First-principles data

Within rev-vdW-DF2, the reaction C2H4* → CH2CH* + H* on Ru(10-11) (remark: not checked against measurements) is found to have a reaction energy at infinite separation of the adsorbed species of -0.28 eV.
Within RPBE//r²SCAN+rVV10, the reaction SiMe2(nBu)(NMe2) → SiMe2(nBu)* + NMe2* (SiMe2(nBu)(NMe2) = butyl(dimethylamino)dimethylsilane) on pristine W(110) (1.13 nm² cell) (remark: not checked against measurements) is found to have a reaction energy from the separated reactants to the adsorbed products of 0.73 eV.
The reaction Si2H5* + H* → SiH2* + SiH4(g) (elimination from an adsorbed fragment; the group's SiH3 leaves with the other site's H, and its Si atom bonds to that site) at two bonded surface atoms (Si-Si2H5 and Si-H) on otherwise passivated Si(110):H surface (1.25 nm² cell) was studied in HSE06-D3(BJ)//r²SCAN+rVV10 with a ωB97M-V cluster correction (remark: not checked against measurements), where its reaction energy to the separated products equals 1.76 eV, its reaction energy (to the adsorbed products, before desorption) equals 1.55 eV and its E_des of the gas-phase product equals 0.21 eV.
The reaction Mo(CO)5* + H2 → Mo(CO)4(H2)* + CO on amorphous Si3N4 with 4.3 NH2 and 4.3 NH per nm², carrying the product of Mo(CO)6 → Mo(CO)5* + CO (1.16 nm² cell) was studied in HSE06-D3(BJ)//r²SCAN+rVV10 (remark: not checked against measurements; its edge-sharing tetrahedra may be unusually reactive; one patch of a glass that a learned potential made; the slab has a lower form), where its reaction energy from the separated reactants to the adsorbed products equals 0.74 eV, its overall reaction energy, separated reactants to separated products equals 1.00 eV and its E_des of the gaseous product equals 0.26 eV.
The reaction [C4H9O3P]H* + Ru(EtCp)(dmpd) → [C4H9O3P]Ru(EtCp)* + Hdmpd (Ru(EtCp)(dmpd) = (2,4-dimethylpentadienyl)(ethylcyclopentadienyl)ruthenium) at a full inhibitor layer of butylphosphonic acid (bound by BuPO3H2 + OH* → PC4H10O3* + H2O; 3.4 per nm²), less one molecule per cell, on amorphous SiO2 with 4.1 OH/nm² (1.45 nm² cell) was studied in r²SCAN+rVV10 (remark: not checked against measurements; one patch of a glass that a learned potential made; the slab has a lower form), where its reaction energy from the separated reactants to the adsorbed products equals -1.12 eV and its overall reaction energy, separated reactants to separated products equals 0.80 eV.
Within rev-vdW-DF2, CH3C(O)CHCCH(ads) → CH3CCHCCH(ads) + O(ads) on the Mo(321) surface (remark: not checked against measurements) is found to have a reaction energy at infinite separation of the adsorbed species of -1.49 eV.
Within optB88-vdW//rev-vdW-DF2, PH3(ads) → PH2(ads) + H(ads) on the Ir(111) surface (remark: not checked against measurements) is found to have a reaction energy at infinite separation of the adsorbed species of -0.67 eV.
the reaction COOH* → CO2* + H* on Al/Ni-terminated NiAl(110) was studied in RPBE//rev-vdW-DF2 (remark: not checked against measurements), where its reaction energy at infinite separation of the adsorbed species equals -0.13 eV.
Within optB88-vdW//rev-vdW-DF2, the elementary step CO* → C* + O* on CoAl(110) (Al/Co-terminated) (remark: not checked against measurements) is found to have a reaction energy at infinite separation of the adsorbed species of 0.37 eV.
Within rev-vdW-DF2, the reaction SiClN(CH3)2* → SiN(CH3)2* + Cl* on Si/Ti-terminated Ti5Si3(0001) (remark: not checked against measurements; the program warned about an electronic state) is found to have a reaction energy at infinite separation of the adsorbed species of -0.94 eV.
The reaction nPrCOOH → C4H7O2* + H* (nPrCOOH = butanoic acid) on amorphous Al2O3 with 7.2 OH/nm² (1.11 nm² cell) was studied in optB88-vdW//r²SCAN+rVV10 (remark: not checked against measurements; one patch of a glass that a learned potential made; other bonds change too; the slab has a lower form), where its reaction energy from the separated reactants to the adsorbed products equals -1.67 eV.
the reaction Al(Me-amd)I2* → Al(Me-amd)I* + I* on Al-terminated θ-CuAl2(001) (Me-amd: N,N'-dimethylacetamidinate) was studied in r²SCAN+rVV10//rev-vdW-DF2 (remark: this method puts whole depositions too far uphill), where its reaction energy at infinite separation of the adsorbed species equals -0.01 eV.
Within HSE06-D3(BJ)//r²SCAN+rVV10, the etch step *TiBr + HBr(g) → *TiBr-Br + H (on 1 O) (HBr splitting its H-Br bond; once the site has reacted with 1 HBr) on clean (101) face of anatase-phase TiO2 (1.16 nm² cell) (remark: not checked against measurements; other bonds change too; the product isn't quite the equation's) is found to have a ΔE (separated reactants → product) of -1.22 eV.
Within RPBE//rev-vdW-DF2, the reaction RhH(CO)* → Rh(CO)* + H* on Rh(111) (remark: this method puts whole depositions too far uphill) is found to have a reaction energy at infinite separation of the adsorbed species of -0.17 eV.
Within RPBE//r²SCAN+rVV10, the reaction Si(nPr)(OMe)3 → C6H15O3Si* + H* (by C-H scission, with the H going to the surface's N; Si(nPr)(OMe)3 = trimethoxy(propyl)silane) on pristine (100) surface of TiN (1.16 nm² cell) (remark: not checked against measurements) is found to have a reaction energy from the separated reactants to the adsorbed products of 2.09 eV.
Within optB88-vdW//rev-vdW-DF2, CH2NCH2* → CH2NCH* + H* on the Mo/Si-terminated (110) surface of tetragonal MoSi2 (remark: not checked against measurements) is found to have a reaction energy at infinite separation of the adsorbed species of 0.13 eV.
Within rev-vdW-DF2//r²SCAN+rVV10, the reaction HfCp(NMe2)3 → C11H22HfN3* + H* (by C-H scission; HfCp(NMe2)3 = (cyclopentadienyl)tris(dimethylamido)hafnium) at a full inhibitor layer of 1,3-dimethylimidazol-2-ylidene (bound by IMe → C5H7N2* + ½ H2; 3.4 per nm²), less one molecule per cell, on pristine Cu(111) (1.48 nm² cell) (remark: not checked against measurements; a product has no bond to the surface, and might desorb; the inhibitors move aside, over an unknown barrier) is found to have a reaction energy from the separated reactants to the adsorbed products of 0.64 eV.
Within optB88-vdW//rev-vdW-DF2, CCN* dissociation to C2* + N* on the NiSi(111) surface exposing both Ni and Si (remark: not checked against measurements) is found to have a reaction energy at infinite separation of the adsorbed species of 0.24 eV.
Within RPBE//rev-vdW-DF2, SiCl3N(C(CH3)(NCH3))(CH3)* → Me-amd* + SiCl3* on Si-terminated RhSi(011) (MnP-type, b < a < c) (Me-amd: N,N'-dimethylacetamidinate) (remark: not checked against measurements; a lower, chelated state may have been missed) is found to have a reaction energy at infinite separation of the adsorbed species of -1.08 eV.
Within rev-vdW-DF2, the reaction TiCpCl2* → TiCpCl* + Cl* on Al-terminated Al3Ti(110) (remark: this method puts whole depositions too far uphill) is found to have a reaction energy at infinite separation of the adsorbed species of 0.21 eV.
Within r²SCAN+rVV10, the reaction P-O + H2O → P-OH + H-O of one molecule with one P-O bond in borophosphosilicate glass (BPSG) with 3 B and 2 P atoms per 14 Si atoms (Si28B6P4O75 cell) (at one 1.58 Å bond picked for a low transition state, with the attacked P bonded to 4 O, and the leaving O to 1 P and 1 Si at an angle of 131° to the bond) (remark: this method missed its lab check on reaction energies; the glass is a bond-switching model) is found to have a product-state energy with the free molecule plus empty glass as the zero of energy (negative = more stable) of -0.67 eV.
The reaction O-H* + HfCp(NMe2)3 → O-Hf(C5H5)(NMe2)2* + HNMe2 (HfCp(NMe2)3 = (cyclopentadienyl)tris(dimethylamido)hafnium) at a full inhibitor layer of (dimethylamino)trimethylsilane (bound by SiMe3(NMe2) + H* → SiC3H9* + C2H7N; 2.5 per nm²) on amorphous HfO2 with 6.7 OH/nm² (1.19 nm² cell) was studied in r²SCAN+rVV10 (remark: not checked against measurements; a surface atom is drawn up, over an unknown barrier; one patch of a glass that a learned potential made), where its reaction energy from the separated reactants to the adsorbed products equals 0.30 eV.
the dissociation of adsorbed SiCl2CH3 into adsorbed CH3 and SiCl2 on the Si-terminated NbSi2(10-12) surface was studied in rev-vdW-DF2 (remark: not checked against measurements), where its reaction energy at infinite separation of the adsorbed species equals -0.06 eV.
the reaction TaNI2* → TaI2* + N* on N-terminated ε-TaN(10-11) was studied in RPBE//rev-vdW-DF2 (remark: this method puts whole depositions too far uphill), where its reaction energy at infinite separation of the adsorbed species equals 1.18 eV.